DFT results

* CF2C(OH)CHC(CF3)OH adsorbed on Al/Cu-terminated η2-CuAl(001) (axes b < c < a): detailed balance with unit sticking on optB88-vdW//rev-vdW-DF2 (remark: the same calculation in rev-vdW-DF2 missed its lab check on binding energies) log10(k<sub>des</sub>/s⁻¹) at 200 °C -7.7, log10(k<sub>des</sub>/s⁻¹) at 300 °C -2.9, log10(k<sub>des</sub>/s⁻¹) at 400 °C 0.5
* Mo(PF3)6 adsorbed on Mo/Si-terminated tetragonal MoSi2(110): detailed balance with unit sticking on rev-vdW-DF2 (remark: this method missed its lab check on binding energies) log10(k<sub>des</sub>/s⁻¹) at 200 °C 12.3, log10(k<sub>des</sub>/s⁻¹) at 300 °C 13.1, log10(k<sub>des</sub>/s⁻¹) at 400 °C 13.7
* SiH<sub>3</sub>OC(CF<sub>3</sub>)(CHC(CF<sub>3</sub>)(O)) adsorbate on Rh(100): detailed balance with unit sticking on r²SCAN+rVV10//rev-vdW-DF2 (remark: the same calculation in rev-vdW-DF2 missed its lab check on binding energies; some starts fell apart, so it may be short-lived) log10(k<sub>des</sub>/s⁻¹) at 200 °C -16.1, log10(k<sub>des</sub>/s⁻¹) at 300 °C -9.9, log10(k<sub>des</sub>/s⁻¹) at 400 °C -5.5
* adsorbed CH<sub>3</sub>CHCH<sub>2</sub> on Al-terminated NiAl(100): detailed balance with unit sticking on optB88-vdW//rev-vdW-DF2 (remark: the same calculation in rev-vdW-DF2 missed its lab check on binding energies) log10(k<sub>des</sub>/s⁻¹) at 200 °C -1.0, log10(k<sub>des</sub>/s⁻¹) at 300 °C 2.2, log10(k<sub>des</sub>/s⁻¹) at 400 °C 4.4
* SiH2Br2 adsorbed on Si-terminated Mo5Si3(110): detailed balance with unit sticking on optB88-vdW//rev-vdW-DF2 (remark: the same calculation in rev-vdW-DF2 missed its lab check on binding energies) log10(k<sub>des</sub>/s⁻¹) at 200 °C 2.4, log10(k<sub>des</sub>/s⁻¹) at 300 °C 4.9, log10(k<sub>des</sub>/s⁻¹) at 400 °C 6.6
* CHCF adsorbed on Ir(100): detailed balance with unit sticking on rev-vdW-DF2 (remark: this method missed its lab check on binding energies) log10(k<sub>des</sub>/s⁻¹) at 200 °C -29.1, log10(k<sub>des</sub>/s⁻¹) at 300 °C -21.0, log10(k<sub>des</sub>/s⁻¹) at 400 °C -15.3
* cyclo[CH<sub>2</sub>CH<sub>2</sub>CH<sub>2</sub>CH<sub>2</sub>CH<sub>2</sub>CH<sub>2</sub>]* on Al/Ru-terminated RuAl(110): detailed balance with unit sticking on rev-vdW-DF2 (remark: this method missed its lab check on binding energies) log10(k<sub>des</sub>/s⁻¹) at 200 °C 7.7, log10(k<sub>des</sub>/s⁻¹) at 300 °C 9.1, log10(k<sub>des</sub>/s⁻¹) at 400 °C 10.0
* AlBr/D0_23-ZrAl<sub>3</sub>(110) (Al-terminated): detailed balance with unit sticking on optB88-vdW//rev-vdW-DF2 (remark: the same calculation in rev-vdW-DF2 missed its lab check on binding energies; some starts fell apart, so it may be short-lived) log10(k<sub>des</sub>/s⁻¹) at 200 °C -2.8, log10(k<sub>des</sub>/s⁻¹) at 300 °C 0.4, log10(k<sub>des</sub>/s⁻¹) at 400 °C 2.6
* Al-terminated Ni<sub>2</sub>Al<sub>3</sub>(10-11) slab with adsorbed cyclo[C(CH<sub>2</sub>CH<sub>3</sub>)CH<sub>2</sub>CH<sub>2</sub>CH<sub>2</sub>CH]: detailed balance with unit sticking on r²SCAN+rVV10//rev-vdW-DF2 (remark: the same calculation in rev-vdW-DF2 missed its lab check on binding energies) log10(k<sub>des</sub>/s⁻¹) at 200 °C 1.2, log10(k<sub>des</sub>/s⁻¹) at 300 °C 4.1, log10(k<sub>des</sub>/s⁻¹) at 400 °C 6.1
* Al(C<sub>2</sub>H<sub>5</sub>)<sub>2</sub>Cl on the Al-terminated (001) surface of θ-phase CuAl<sub>2</sub>: detailed balance with unit sticking on RPBE//rev-vdW-DF2 (remark: the same calculation in rev-vdW-DF2 missed its lab check on binding energies) log10(k<sub>des</sub>/s⁻¹) at 200 °C 12.5, log10(k<sub>des</sub>/s⁻¹) at 300 °C 13.2, log10(k<sub>des</sub>/s⁻¹) at 400 °C 13.8
* SiCl<sub>2</sub>F<sub>2</sub>/NiSi(010) (Ni/Si-terminated, axis convention b < a < c): detailed balance with unit sticking on optB88-vdW//rev-vdW-DF2 (remark: the same calculation in rev-vdW-DF2 missed its lab check on binding energies) log10(k<sub>des</sub>/s⁻¹) at 200 °C 12.2, log10(k<sub>des</sub>/s⁻¹) at 300 °C 12.8, log10(k<sub>des</sub>/s⁻¹) at 400 °C 13.2
* CH<sub>3</sub>CH(CH<sub>3</sub>)OH adsorbate on the Si/Ti-terminated Ti<sub>5</sub>Si<sub>3</sub>(0001) facet: detailed balance with unit sticking on RPBE//rev-vdW-DF2 (remark: the same calculation in rev-vdW-DF2 missed its lab check on binding energies; the program warned about an electronic state) log10(k<sub>des</sub>/s⁻¹) at 200 °C 12.0, log10(k<sub>des</sub>/s⁻¹) at 300 °C 12.7, log10(k<sub>des</sub>/s⁻¹) at 400 °C 13.2
* SiF<sub>2</sub>I<sub>2</sub> adsorbate on the Co/Si-terminated CoSi<sub>2</sub>(110) facet: detailed balance with unit sticking on r²SCAN+rVV10//rev-vdW-DF2 (remark: the same calculation in rev-vdW-DF2 missed its lab check on binding energies) log10(k<sub>des</sub>/s⁻¹) at 200 °C 8.1, log10(k<sub>des</sub>/s⁻¹) at 300 °C 9.6, log10(k<sub>des</sub>/s⁻¹) at 400 °C 10.6
* Ru(C2H5)Cp(CO)2 adsorbed on Ru(10-11): detailed balance with unit sticking on r²SCAN+rVV10//rev-vdW-DF2 (remark: the same calculation in rev-vdW-DF2 missed its lab check on binding energies; some starts fell apart, so it may be short-lived) log10(k<sub>des</sub>/s⁻¹) at 200 °C -24.6, log10(k<sub>des</sub>/s⁻¹) at 300 °C -16.8, log10(k<sub>des</sub>/s⁻¹) at 400 °C -11.3
* adsorbed NH<sub>3</sub> on Sc–Si-terminated ScSi(010) (lattice constants ordered c < a < b): detailed balance with unit sticking on rev-vdW-DF2 (remark: this method missed its lab check on binding energies) log10(k<sub>des</sub>/s⁻¹) at 200 °C 4.5, log10(k<sub>des</sub>/s⁻¹) at 300 °C 6.2, log10(k<sub>des</sub>/s⁻¹) at 400 °C 7.4
* cyclo[C(CH<sub>2</sub>)CHCHCHCH]* on Hf/N-terminated HfN(100): detailed balance with unit sticking on r²SCAN+rVV10//rev-vdW-DF2 (remark: the same calculation in rev-vdW-DF2 missed its lab check on binding energies) log10(k<sub>des</sub>/s⁻¹) at 200 °C -23.7, log10(k<sub>des</sub>/s⁻¹) at 300 °C -16.5, log10(k<sub>des</sub>/s⁻¹) at 400 °C -11.5
* Sc(Me-amd)3 adsorbed on Al/Sc-terminated Al3Sc(111), Me-amd: N,N'-dimethylacetamidinate: detailed balance with unit sticking on optB88-vdW//rev-vdW-DF2 (remark: the same calculation in rev-vdW-DF2 missed its lab check on binding energies) log10(k<sub>des</sub>/s⁻¹) at 200 °C -6.3, log10(k<sub>des</sub>/s⁻¹) at 300 °C -1.3, log10(k<sub>des</sub>/s⁻¹) at 400 °C 2.1
* SiH<sub>3</sub>F adsorbed on the Si-terminated HfSi(210) surface (b < c < a): detailed balance with unit sticking on r²SCAN+rVV10//rev-vdW-DF2 (remark: the same calculation in rev-vdW-DF2 missed its lab check on binding energies) log10(k<sub>des</sub>/s⁻¹) at 200 °C 0.9, log10(k<sub>des</sub>/s⁻¹) at 300 °C 3.6, log10(k<sub>des</sub>/s⁻¹) at 400 °C 5.5